First-principles data

r2SCAN+rVV10 gives C6H7N3O in C2/c a field gradient Vzz (O) of -14.1 ×10²¹ V/m², a field gradient's asymmetry (O) of 0.46, a quadrupole coupling size (O) of 8.71 MHz and a highest NQR line (O) of 2.52 MHz.

r2SCAN+rVV10 predicts that BiHgSr2P in P21/m has an electrons per atom (filled shells, Hg 5d) of 9.9, a band centre from the Fermi level (filled shells, Hg 5d) of -8.02 eV, an electrons per atom (filled shells, Bi 6s) of 1.9, a band centre from the Fermi level (filled shells, Bi 6s) of -11.16 eV, an electrons per atom (filled shells, Bi 6p) of 4.6 and a band centre from the Fermi level (filled shells, Bi 6p) of -2.23 eV.

HSE06 gives ScAg3Y2Te6 in C2/m a calculated band gap of 1.17 eV.

r²SCAN predicts that RuWV2 in P4/mmm has a states at the Fermi level of 0.47 per eV per atom.

r²SCAN gives ZrMnCuS4 in Imma a nearest neighbours (Cu–S) of 2.28 Å, a nearest neighbours (Mn–S) of 2.49 Å and a nearest neighbours (Zr–S) of 2.55 Å.

r2SCAN+rVV10 shifted to the HSE06 gap gives AuTbSrTe3 in Cmcm a refractive index at 589 nm (along a) of 3.45, a refractive index at 589 nm (along b) of 3.53 and a refractive index at 589 nm (along c) of 3.57.

r2SCAN shifted to the HSE06 gap gives La2Cr3O12 in Fddd an onset of direct absorption at 1 per μm of 3.67 eV, a calculated onset above band gap of 0.08 eV, an onset of direct absorption at 10 per μm of 4.22 eV, a direct absorption at 589 nm of 0.00 per μm and an efficiency of an ideal solar cell 0.5 μm thick by direct absorption of 0.6 %.

r²SCAN gives Ga2Co4Sc3 in C2/m a mean Bader charge (Sc) of 1.52 e, a mean Bader charge (Co) of -0.86 e and a mean Bader charge (Ga) of -0.57 e.

r2SCAN+rVV10 gives 121Sb Mössbauer spectroscopy of Sn3BaSb4 in Pnma a mean isomer shift against InSb of -0.74 mm/s.

r2SCAN+rVV10 predicts that MoTe4Br in P-1 has a calculated least direct gap of 1.00 eV and a calculated band gap with spin-orbit coupling of 0.92 eV.

r²SCAN predicts that Ti2MnSi3 in P63/mmc has a net moment of 0.00 μB per atom.

r2SCAN+rVV10 gives C2H10N2S4W in P212121 a mean Bader basin volume (N) of 12.4 Å³, a mean Bader basin volume (H) of 4.1 Å³, a mean Bader basin volume (W) of 15.2 Å³, a mean Bader basin volume (C) of 7.9 Å³ and a mean Bader basin volume (S) of 34.0 Å³.